{"compound": "bcc Ti", "method": "DFT (r2SCAN)", "density of states within about 0.2 eV of the Fermi level [states/eV per atom]": 2.224, "mean Fermi velocity [10⁵ m/s]": 3.008}
{"compound": "orthorhombic CrN₂Nb", "space_group": "Pmm2", "system": "uniaxial ε_[001] = +2.4%, ε_⊥ = 0", "method": "WC", "density of states within about 0.2 eV of the Fermi level [states/eV per atom]": 0.487, "mean Fermi velocity [10⁵ m/s]": 2.524, "energy relative to the unstrained cell [meV/atom]": 10.31, "uniaxial stress, positive in tension [GPa]": 14.37}